{"compound": "a-SiO2 with OH coverage of 4.1 nm⁻²", "system": "surface O atom (bonded to H and Si, and to Mg of the adsorbate; 0.2 Å below the adsorbate-free surface's top heavy atom) beside the adsorbed product of the step O-H* + O-Mg(C5H5)* → (O)2Mg* + CpH (earlier: MgCp2 binds at O-H and loses Cp as CpH), coverage 0.69 per nm²", "method": "r2SCAN ΔSCF on r2SCAN+rVV10 geometries", "remark": "its lab check passed, but had no case like this; one small patch, and a learned potential made the glass; the surface is metastable, as it has a lower form; the product may have lower forms", "core-level O 1s binding energy (from the vacuum level of the adsorbate-free surface, calibrated to one measured line) [eV]": 539.93, "core-level O 1s binding-energy shift (relative to the substrate's own line) [eV]": 1.73, "initial-state part of the O 1s shift (relative to the substrate's own line) [eV]": 1.19, "final-state (screening) part of the O 1s shift (relative to the substrate's own line) [eV]": 0.54}
{"compound": "bare α-Al2O3(0001)", "system": "surface O atom (bonded to 5 Al; 2.2 Å below the adsorbate-free surface's top heavy atom; one of 2 alike) beside reacted SiH2 (split into Si (on O) and 2 × H (on Al)), coverage 0.73 per nm²", "method": "HSE06 ΔSCF on r2SCAN+rVV10 geometries", "remark": "its lab check passed, but had no case like this; other products may be lower", "core-level O 1s binding energy (from the vacuum level of the adsorbate-free surface, calibrated to one measured line) [eV]": 535.61, "core-level O 1s binding-energy shift (relative to the substrate's own line) [eV]": 0.37}
{"compound": "hydroxylated monoclinic HfO2(-111), with 2.3 terminal OH and 2.3 bridging OH per nm²", "system": "surface O atom (bonded to 3 Hf, and to Si of the adsorbate; 1.3 Å below the adsorbate-free surface's top heavy atom) beside reacted SiCl2 (split into ClSi (on Hf and O) and Cl (on Hf)), coverage 0.76 per nm²", "method": "r2SCAN ΔSCF on r2SCAN+rVV10 geometries", "remark": "its lab check passed, but had no case like this; other products may be lower", "core-level O 1s binding energy (from the vacuum level of the adsorbate-free surface, calibrated to one measured line) [eV]": 536.20, "core-level O 1s binding-energy shift (relative to the substrate's own line) [eV]": 1.00, "initial-state part of the O 1s shift (relative to the substrate's own line) [eV]": 0.65, "final-state (screening) part of the O 1s shift (relative to the substrate's own line) [eV]": 0.35}